Compound  Space group  System  Theory  Remark  Result
InGeAsO6  P321  -  r2SCAN+rVV10, averaged at 300 K  -  mean hole mass 6.20 mₑ
Cu3O4  #12  -  r2SCAN+U+rVV10  -  formation energy -0.51 eV/atom
K3PtO4  Pnnm  (101) surface  r2SCAN  perhaps lowered by a distortion  surface energy 0.26 J/m2
Cd2SiO4  #148  -  the study of doping limits (r2SCAN, against HSE06's band edges)  -  p-type doping limit above the valence-band top 2.02 eV; n-type doping limit below the conduction-band bottom -0.40 eV
Hg2GeO4  #70  -  HSE06  -  calculated least direct gap 2.55 eV
Th3SiC  #63  -  r2SCAN  -  formation energy -0.49 eV/atom
BaCu2VO5  #19  -  r2SCAN  -  magnetic moment 0.00 μB/atom
TlNbO3  P4mm  -  HSE06  -  calculated least direct gap 3.57 eV
RbPd2  #227  -  r2SCAN  -  magnetic moment 0.00 μB/atom
(001) AuHf8C4PBr7 surface  #8  -  the study of adsorption in HSE06+D4 (starting from r2SCAN's structures)  -  adsorption energy of H by HSE06+D4 -0.03 eV; adsorption energy of OH by HSE06+D4 0.59 eV; adsorption energy of H less that of OH by HSE06+D4 -0.62 eV
MgAl2Te3Se  Aem2  -  HSE06  -  calculated band gap 1.65 eV
BiMn3(IO3)(SeO3)7  #1  -  r2SCAN  -  bulk modulus 27 GPa
Cs2NiC2  #164  -  HSE06  -  calculated least direct gap 1.36 eV
Li2NiZnSb2  #122  -  r2SCAN  -  formation energy -0.40 eV/atom
In2GaN3  #36  -  r2SCAN  -  binding energy of a hydrogen-like donor 7.1 meV; orbital radius of a hydrogen-like donor 81.0 Å; static permittivity that screens a point charge 12.5
BaCuGeO  #139  -  r2SCAN+rVV10  -  bulk modulus 83 GPa